Calculations on In4AlN3As2 (Cm) with PET-OMAD-S (machine-learned potential) yield a Hill-averaged shear modulus GH of 35.93 GPa, a polycrystalline Young's modulus (Hill) of 95.69 GPa, a Poisson's ratio (Voigt–Reuss–Hill average) of 0.332, a Vickers hardness (empirical model) of 5.425 GPa, a polycrystalline longitudinal elastic wave velocity vl of 4.824 km s⁻¹ and a polycrystalline shear wave velocity of 2.421 km s⁻¹.